First-principles data

compound; space group; functional; resistivity times mean free path along worst axis [×10⁻¹⁶ Ω m²]; spin polarisation of current [%]
Co12BaB6; R-3m, No. 166; DFT (r2SCAN); 30.1; 78